Computed values

Calculations on Re on Sn's site in rutile SnO2 in P42/mnm (charge +2, spin 1/2, about D2h symmetry) with DD-PBE0 on HSE06 geometries yield a total oxygen spin population of 0.17 electrons, a total rhenium spin population of 0.77 electrons and a total tin spin population of 0.06 electrons.

With DD-PBE0 on HSE06 geometries, we obtain for a tungsten dopant on a zirconium site in monoclinic zirconium oxide (net charge 0, spin quantum number 1, approx. C1 local symmetry) a total oxygen spin population of 0.42 electrons, a total tungsten spin population of 1.49 electrons and a total zirconium spin population of 0.09 electrons.